Computed values

According to harmonic transition-state theory on RPBE//rev-vdW-DF2, the reaction Ru(EtCp)* → Ru(cyclo[C(CH2CH3)CCHCHCH])* + H* on Ru(10-15) (remark: the barrier may be far too high, as the path may not begin at the reactant's lowest pose) has a log10(k$_{1}$/s⁻¹), forward step, T = 200 °C of 4.9, a log10(k$_{1}$/s⁻¹), forward step, T = 300 °C of 6.5, a log10(k$_{1}$/s⁻¹), forward step, T = 400 °C of 7.5 and a log10 k$_{b}$ (s⁻¹ per site, unit coverages) at 300 °C of 8.1.

According to harmonic transition-state theory on optB88-vdW//rev-vdW-DF2, the H-transfer step from adsorbed BHCl to the Rh(111) surface, BHCl* → BCl* + H* (remark: the same calculation in rev-vdW-DF2 missed its lab check on barriers; the saddle is mainly another motion than the bond's breaking) has a log10(k$_{1}$/s⁻¹), forward step, T = 200 °C of 12.4, a log10(k$_{1}$/s⁻¹), forward step, T = 300 °C of 12.5, a log10(k$_{1}$/s⁻¹), forward step, T = 400 °C of 12.5 and a log10 k$_{b}$ (s⁻¹ per site, unit coverages) at 300 °C of 4.8.

According to harmonic transition-state theory on RPBE//rev-vdW-DF2, the surface step CH$_{3}$N(C)CH$_{3}$* + O* → CH$_{3}$N(C)CH$_{2}$* + OH* on the (110) face of tungsten has a common logarithm of the rate constant of the forward reaction in s⁻¹ per site, at 200 °C and unit coverages of -2.8, a common logarithm of the rate constant of the forward reaction in s⁻¹ per site, at 300 °C and unit coverages of -0.2, a common logarithm of the rate constant of the forward reaction in s⁻¹ per site, at 400 °C and unit coverages of 1.7 and a log10 k$_{b}$ (s⁻¹ per site, unit coverages) at 300 °C of 9.0.

At the harmonic transition-state theory on optB88-vdW//rev-vdW-DF2 level, the reaction SiH3OCH(CH2N(CH3)2)(CH3)* → dmap* + SiH3* on Si-terminated NiSi2(111) (dmap: 1-dimethylamino-2-propoxide) (remark: the same calculation in rev-vdW-DF2 missed its lab check on barriers; it probably has a faster way to split) shows a log10(k$_{1}$/s⁻¹), forward step, T = 200 °C of 5.7, a log10(k$_{1}$/s⁻¹), forward step, T = 300 °C of 6.7, a log10(k$_{1}$/s⁻¹), forward step, T = 400 °C of 7.5, a log10 k$_{b}$ (s⁻¹ per site, unit coverages) at 300 °C of -1.5 and a log10 of the fraction of gas-phase collisions with the surface that lead to reaction at 300 °C of -3.1.

According to harmonic transition-state theory on rev-vdW-DF2, the formation of Al(C$_{2}$H$_{5}$)* and CH$_{3}$CH(CH$_{3}$)O* from Al(CH$_{3}$CH(CH$_{3}$)O)(C$_{2}$H$_{5}$)* on the Al-terminated γ-TiAl(110) slab (remark: this method missed its lab check on barriers) has a log10(k$_{1}$/s⁻¹), forward step, T = 200 °C of 7.1, a log10(k$_{1}$/s⁻¹), forward step, T = 300 °C of 8.1, a log10(k$_{1}$/s⁻¹), forward step, T = 400 °C of 8.7 and a log10 k$_{b}$ (s⁻¹ per site, unit coverages) at 300 °C of 9.1.

According to harmonic transition-state theory on RPBE//rev-vdW-DF2, the Cu(111) surface reaction cyclo[CH(O)CH$_{2}$CH$_{2}$CHCHCH$_{2}$CH$_{2}$CH]* → 1,5-cyclooctadiene* + O* (cod: 1,5-cyclooctadiene) has a log10(k$_{1}$/s⁻¹), forward step, T = 200 °C of 1.9, a log10(k$_{1}$/s⁻¹), forward step, T = 300 °C of 3.9, a log10(k$_{1}$/s⁻¹), forward step, T = 400 °C of 5.3 and a log10 k$_{b}$ (s⁻¹ per site, unit coverages) at 300 °C of 1.8.

At the harmonic transition-state theory on rev-vdW-DF2 level, the reaction Mo((CH3)3CN)Cl* → Mo((CH3)3CN)* + Cl* on Mo(110) (remark: this method missed its lab check on barriers) shows a log10(k$_{1}$/s⁻¹), forward step, T = 200 °C of 8.9, a log10(k$_{1}$/s⁻¹), forward step, T = 300 °C of 9.5 and a log10(k$_{1}$/s⁻¹), forward step, T = 400 °C of 10.0.

According to harmonic transition-state theory on optB88-vdW//rev-vdW-DF2, the reaction H2* → 2 H* on Mo/N-terminated β-Mo2N(001) (remark: the same calculation in rev-vdW-DF2 missed its lab check on barriers) has a log10(k$_{1}$/s⁻¹), forward step, T = 200 °C of 12.2, a log10(k$_{1}$/s⁻¹), forward step, T = 300 °C of 12.4, a log10(k$_{1}$/s⁻¹), forward step, T = 400 °C of 12.5, a log10 k$_{b}$ (s⁻¹ per site, unit coverages) at 300 °C of 8.8 and a log10 of the fraction of gas-phase collisions with the surface that lead to reaction at 300 °C of 0.0.

According to harmonic transition-state theory on rev-vdW-DF2, the reaction TiCl4* + H* → TiCl3* + HCl* on Si/Ti-terminated C54-TiSi2(131) (axes a < b < c) (remark: this method missed its lab check on barriers; only an estimate, as no saddle converged; a reactant or product has no intact minimum) has a common logarithm of the rate constant of the forward reaction in s⁻¹ per site, at 200 °C and unit coverages of 1.4, a common logarithm of the rate constant of the forward reaction in s⁻¹ per site, at 300 °C and unit coverages of 3.5 and a common logarithm of the rate constant of the forward reaction in s⁻¹ per site, at 400 °C and unit coverages of 5.0.

At the harmonic transition-state theory on optB88-vdW//rev-vdW-DF2 level, the reaction SiClI* → SiCl* + I* on Si-terminated hexagonal MoSi2(10-11) (remark: the same calculation in rev-vdW-DF2 missed its lab check on barriers; the surface itself rearranges; the saddle has no imaginary mode on a rigid slab; the barrier may be too low, as DFT didn't follow the whole path) shows a log10(k$_{1}$/s⁻¹), forward step, T = 200 °C of 8.7, a log10(k$_{1}$/s⁻¹), forward step, T = 300 °C of 9.4, a log10(k$_{1}$/s⁻¹), forward step, T = 400 °C of 9.9 and a log10 k$_{b}$ (s⁻¹ per site, unit coverages) at 300 °C of 5.5.

According to harmonic transition-state theory on r2SCAN+rVV10//rev-vdW-DF2, the surface reaction Hf(NH$_{2}$)_ads → Hf(NH)_ads + H_ads on HfN(100), Hf/N termination (remark: the same calculation in rev-vdW-DF2 missed its lab check on barriers; the program warned about an electronic state; the barrier may be too low, as DFT didn't follow the whole path) has a log10(k$_{1}$/s⁻¹), forward step, T = 200 °C of 6.0, a log10(k$_{1}$/s⁻¹), forward step, T = 300 °C of 7.2, a log10(k$_{1}$/s⁻¹), forward step, T = 400 °C of 8.1 and a log10 k$_{b}$ (s⁻¹ per site, unit coverages) at 300 °C of 0.4.

According to harmonic transition-state theory on RPBE//rev-vdW-DF2, the dissociation of SiIN(C(CH$_{3}$)(NCH$_{3}$))(CH$_{3}$)* into Me-amd* and SiI* on Ru/Si-terminated RuSi(110) (CsCl structure) (Me-amd: N,N'-dimethylacetamidinate) (remark: the saddle has no imaginary mode on a rigid slab) has a log10(k$_{1}$/s⁻¹), forward step, T = 200 °C of 6.0, a log10(k$_{1}$/s⁻¹), forward step, T = 300 °C of 7.1, a log10(k$_{1}$/s⁻¹), forward step, T = 400 °C of 7.9 and a log10 k$_{b}$ (s⁻¹ per site, unit coverages) at 300 °C of 9.6.

At the harmonic transition-state theory on r2SCAN+rVV10//rev-vdW-DF2 level, the reaction IrCp(CO)* → Ir(Cp)* + CO* on Al/Ir-terminated IrAl(110) (remark: the same calculation in rev-vdW-DF2 missed its lab check on barriers) shows a log10(k$_{1}$/s⁻¹), forward step, T = 200 °C of 11.7, a log10(k$_{1}$/s⁻¹), forward step, T = 300 °C of 11.9, a log10(k$_{1}$/s⁻¹), forward step, T = 400 °C of 12.0 and a log10 k$_{b}$ (s⁻¹ per site, unit coverages) at 300 °C of 7.7.

At the harmonic transition-state theory on RPBE//rev-vdW-DF2 level, the H-transfer step from adsorbed C$_{2}$H$_{5}$ to the Ni(111) surface, C$_{2}$H$_{5}$* → C$_{2}$H$_{4}$* + H* shows a log10(k$_{1}$/s⁻¹), forward step, T = 200 °C of 9.6, a log10(k$_{1}$/s⁻¹), forward step, T = 300 °C of 10.1, a log10(k$_{1}$/s⁻¹), forward step, T = 400 °C of 10.5 and a log10 k$_{b}$ (s⁻¹ per site, unit coverages) at 300 °C of 8.2.

According to harmonic transition-state theory on r2SCAN+rVV10//rev-vdW-DF2, surface decomposition of CH$_{2}$N* to HCN* + H* on the Si termination of Mo$_{5}$Si$_{3}$(110) (remark: the same calculation in rev-vdW-DF2 missed its lab check on barriers; the barrier may be too low, as DFT didn't follow the whole path) has a log10(k$_{1}$/s⁻¹), forward step, T = 200 °C of 2.5, a log10(k$_{1}$/s⁻¹), forward step, T = 300 °C of 4.4, a log10(k$_{1}$/s⁻¹), forward step, T = 400 °C of 5.8 and a log10 k$_{b}$ (s⁻¹ per site, unit coverages) at 300 °C of 6.4.

According to harmonic transition-state theory on r2SCAN+rVV10//rev-vdW-DF2, the conversion of adsorbed RhCl(PF3)2 and adsorbed AlCl2 into adsorbed Rh(PF3)2 and adsorbed AlCl3 on Al/Rh-terminated RhAl(110) (remark: the same calculation in rev-vdW-DF2 missed its lab check on barriers; a lower minimum lies just before the saddle) has a common logarithm of the rate constant of the forward reaction in s⁻¹ per site, at 200 °C and unit coverages of 13.0, a common logarithm of the rate constant of the forward reaction in s⁻¹ per site, at 300 °C and unit coverages of 13.1 and a common logarithm of the rate constant of the forward reaction in s⁻¹ per site, at 400 °C and unit coverages of 13.1.

At the harmonic transition-state theory on r2SCAN+rVV10//rev-vdW-DF2 level, the surface step NH$_{2}$* + O* → NH* + OH* on the (111) face of iridium (remark: the same calculation in rev-vdW-DF2 missed its lab check on barriers) shows a common logarithm of the rate constant of the forward reaction in s⁻¹ per site, at 200 °C and unit coverages of 2.2, a common logarithm of the rate constant of the forward reaction in s⁻¹ per site, at 300 °C and unit coverages of 4.1, a common logarithm of the rate constant of the forward reaction in s⁻¹ per site, at 400 °C and unit coverages of 5.4 and a log10 k$_{b}$ (s⁻¹ per site, unit coverages) at 300 °C of 3.9.

At the harmonic transition-state theory on RPBE//rev-vdW-DF2 level, the surface reaction SiH$_{2}$CH$_{2}$CHCH$_{2}$_ads → SiHCH$_{2}$CHCH$_{2}$_ads + H_ads on CoSi(100), Co/Si termination shows a log10(k$_{1}$/s⁻¹), forward step, T = 200 °C of 11.0, a log10(k$_{1}$/s⁻¹), forward step, T = 300 °C of 11.4 and a log10(k$_{1}$/s⁻¹), forward step, T = 400 °C of 11.8.

According to harmonic transition-state theory on rev-vdW-DF2, the dissociation of adsorbed Ir(CH$_{2}$CHCH) into adsorbed Ir and CH$_{2}$CHCH on the Si-terminated (011) surface of IrSi (lattice parameters b < a < c) (remark: this method missed its lab check on barriers; the surface itself rearranges) has a log10(k$_{1}$/s⁻¹), forward step, T = 200 °C of 0.5, a log10(k$_{1}$/s⁻¹), forward step, T = 300 °C of 2.7, a log10(k$_{1}$/s⁻¹), forward step, T = 400 °C of 4.2 and a log10 k$_{b}$ (s⁻¹ per site, unit coverages) at 300 °C of 5.7.

According to harmonic transition-state theory on RPBE//rev-vdW-DF2, the surface reaction CH$_{3}$N(CH$_{3}$)CH$_{2}$CH$_{2}$NCH$_{3}$_ads → CH$_{3}$N(CH$_{3}$)CH$_{2}$CHNCH$_{3}$_ads + H_ads on NiSi(111), Ni/Si termination has a log10(k$_{1}$/s⁻¹), forward step, T = 200 °C of 0.7, a log10(k$_{1}$/s⁻¹), forward step, T = 300 °C of 2.9, a log10(k$_{1}$/s⁻¹), forward step, T = 400 °C of 4.4 and a log10 k$_{b}$ (s⁻¹ per site, unit coverages) at 300 °C of -0.5.

At the harmonic transition-state theory on r2SCAN+rVV10//rev-vdW-DF2 level, surface decomposition of OSiO* to SiO* + O* on the Si termination of CoSi$_{2}$(111) (remark: the same calculation in rev-vdW-DF2 missed its lab check on barriers) shows a log10(k$_{1}$/s⁻¹), forward step, T = 200 °C of -3.0, a log10(k$_{1}$/s⁻¹), forward step, T = 300 °C of -0.1, a log10(k$_{1}$/s⁻¹), forward step, T = 400 °C of 1.9 and a log10 k$_{b}$ (s⁻¹ per site, unit coverages) at 300 °C of 11.1.

At the harmonic transition-state theory on RPBE//rev-vdW-DF2 level, surface decomposition of SiBr$_{3}$I* to SiBr$_{3}$* + I* on the Si termination of Mo$_{3}$Si(110) (remark: DFT didn't follow the whole path; the reactant is unbound in this method, so this means little) shows a log10(k$_{1}$/s⁻¹), forward step, T = 200 °C of 11.6, a log10(k$_{1}$/s⁻¹), forward step, T = 300 °C of 11.8 and a log10(k$_{1}$/s⁻¹), forward step, T = 400 °C of 11.9.

According to harmonic transition-state theory on optB88-vdW//rev-vdW-DF2, the dissociation of cyclo[CH$_{2}$CH$_{2}$CH$_{2}$CHCH]* into cyclo[CH$_{2}$CH$_{2}$CHCHCH]* and H* on the Si-terminated (011) surface of MnP-type RhSi (axes b < a < c) (remark: the same calculation in rev-vdW-DF2 missed its lab check on barriers) has a log10(k$_{1}$/s⁻¹), forward step, T = 200 °C of 6.7, a log10(k$_{1}$/s⁻¹), forward step, T = 300 °C of 7.9, a log10(k$_{1}$/s⁻¹), forward step, T = 400 °C of 8.8, a log10 k$_{b}$ (s⁻¹ per site, unit coverages) at 300 °C of 7.8 and a log10 of the fraction of gas-phase collisions with the surface that lead to reaction at 300 °C of -0.7.

According to harmonic transition-state theory on optB88-vdW//rev-vdW-DF2, H$_{2}$* → 2 H* on Si/Ti-terminated Ti$_{5}$Si$_{3}$(0001) (remark: the same calculation in rev-vdW-DF2 missed its lab check on barriers; the program warned about an electronic state; the saddle is mainly another motion than the bond's breaking) has a log10(k$_{1}$/s⁻¹), forward step, T = 200 °C of 11.4, a log10(k$_{1}$/s⁻¹), forward step, T = 300 °C of 11.6, a log10(k$_{1}$/s⁻¹), forward step, T = 400 °C of 11.7, a log10 k$_{b}$ (s⁻¹ per site, unit coverages) at 300 °C of -7.5 and a log10 of the fraction of gas-phase collisions with the surface that lead to reaction at 300 °C of -0.4.